At the DFT-HSE06 level, Cu4In4TeSe3S4 in P1 shows a formation energy per atom of -0.5 eV atom⁻¹.
At the DFT (LDA) level, Ga2Al3 in R-3m shows a DOS near E_F (about ±0.4 eV) of 0.376 states/eV per atom.
At the r²SCAN+D3(BJ)-ATM level, CuV₂F₁₂ in P1̄ shows a net spin moment of 0.1 μB per atom.
According to PBEsol+DMFT, CuCo₃Al₂ in P4/mmm has a calculated bandgap of 0.0 eV.
According to DFT-PBEsol, a Ba atom occupying a Cs lattice site (Ba_Cs) (5-fold site) in Cs₃MnO₃ in P1 (1/12 substitution) (remark: doubtful: the moment doesn't fit the electron count, so bands are partly filled on this k-mesh) has a calculated maximum gap around the Fermi energy of 0.607 eV and a calculated energy gap between occupied and unoccupied states of 0.000 eV.
According to DFT-HSE06, KTlHgSnTe₄ in I222 has a volume of 34 A^3/atom.
According to DFT-PBEsol, a Zn atom occupying a Ga lattice site (Zn_Ga) in Ga₂SiS in I4̄2d (1/20 substitution) has a calculated maximum gap around the Fermi energy of 1.035 eV and a calculated energy gap between occupied and unoccupied states of 0.000 eV.
At the r²SCAN+rVV10 level, TiPtAu (001) in P4/nmm (thickness t = 8.5 Å) shows a DOS near E_F (about ±0.2 eV) of 0.887 states/eV per atom.
According to DFT-r2SCAN, Nb4Fe2NiPtSn4 in I-4 has a volume of 18 A^3/atom.
At the DFT-r2SCAN level, a neutral Si-on-Pd antisite (Si_Pd) in Pd₂Ni₃GeSi₃ in Amm2 (36-site supercell) shows a DOS near E_F (about ±0.4 eV) of 0.363 states/eV per atom.
According to DFT-r2SCAN, Nb₅Fe in P4/mmm (remark: doubtful) has a net spin moment of 0.1 μB per atom.
At the PET-OMat-S (machine-learned potential) level, a neutral Ti-site vacancy (V_Ti) in TiCo₇ in Fm3̄m (32-atom cell, Ti-rich growth conditions) shows a formation energy of 2.4 eV.
At the DFT-r2SCAN level, a neutral Ir-on-Al antisite (Ir_Al) in CaIrAl₄Si₂ in P4/mmm (32-site supercell) shows a mean outward NN displacement Δr around the defect of -0.052 Å and a maximum host-atom displacement Δr_max of 0.100 Å.
At the r²SCAN+SOC level, Ti₄BiN₂S (112̄0) in P6̄m2 (thickness t = 4.8 Å) shows a work function of 3.8 eV.
According to DFT-PBEsol, a (0001) slab of Ir (iridium) (thickness ≈ 13 Å, Ru substituted for the outermost Ir) has a work function of 5.2 eV.
According to DFT (LDA), Mn substituting for Zn in zinc-blende ZnS in F-43m (1 in 16) (remark: doubtful: it includes the strain energy of another functional's geometry) has a ΔE_sub of 1.5 eV.
According to DFT-HSE06, P substituting for N (site 2 of 2) in Ta2N in P-31m (1 in 9) has a DOS near E_F (about ±0.4 eV) of 0.294 states/eV per atom.
At the DFT-r2SCAN level, neutral O in an interstitial position (Oᵢ) in YSc₂InN₄ in Cmmm (32-site supercell) shows a calculated maximum gap around the Fermi energy of 1.315 eV and a calculated energy gap between occupied and unoccupied states of 1.315 eV.
According to DFT-HSE06, the (110) surface of ZrAu2Al in Fm-3m (7.0 Å film) has a calculated bandgap of 0.0 eV.
At the DFT-PBEsol level, SrPtIn₄ (110) in Cmcm (thickness t = 4.4 Å) shows a DOS near E_F (about ±0.2 eV) of 0.698 states/eV per atom.
At the DFT-PBEsol level, Na₂Nb₂Se₃Te in Cm (remark: doubtful) shows an electron effective mass m* of 0.52 m0.
At the DFT-r2SCAN level, WMoSn in I4/mmm shows a DOS near E_F (about ±0.4 eV) of 0.355 states/eV per atom.
At the r²SCAN+SOC level, a (100) slab of La₂ScGe₂ (roughly 8 angstroms thick, using the ordered phase's crystallographic axes, outermost lanthanum atoms replaced by lutetium) shows a calculated bandgap of 0.0 eV.
At the r²SCAN+D3(BJ)-ATM level, a neutral Al-on-Au antisite (Al_Au) in Zr₃Au₂Al in I4₁/amd (48-atom supercell, referenced to the pure elements) shows a formation energy of -0.1 eV.
According to PET-OMAD-S (machine-learned potential), a neutral Cu-on-Ru antisite (Cu_Ru) in RuCuAl₆ in P2/m (32-atom supercell, referenced to the pure elements) has a formation energy of 1.0 eV.
At the DFT-PBEsol level, LaYAg₂ (110) in P4/mmm (thickness t = 7.7 Å) shows a DOS near E_F (about ±0.2 eV) of 1.093 states/eV per atom.
At the N12 level, Cs2LiAgBr2Cl2 in Pmm2 shows a calculated bandgap of 2.6 eV.
At the r²SCAN+SOC level, Y₂HfN₃ (112̄0) in P3̄m1 (thickness t = 10.0 Å) shows a work function of 2.9 eV.
According to DFT-PBEsol, Hf4Zr2GaSb2 in Amm2 has an incompressibility of 128 GPa.
According to DFT-HSE06, the (0001) surface of Mg₃Bi₂ (trimagnesium dibismuthide) in R3̄c (thickness t = 8.6 Å) has a calculated minimum direct energy gap of 1.288 eV.
At the WC level, ζ-Cu₁₀Sn₃ in P6₃/m (remark: doubtful: it includes the strain energy of another functional's geometry) shows a formation energy per atom of 0.0 eV atom⁻¹.
At the SevenNet-0+D3(BJ) (machine-learned potential) level, ZrSn₄S₂Se₈ in Cm shows an isotropic shear modulus μ (Hill approximation) of 13.61 GPa, a Young's modulus (Voigt–Reuss–Hill average) of 35.54 GPa and an isotropic Poisson ratio (VRH) of 0.306.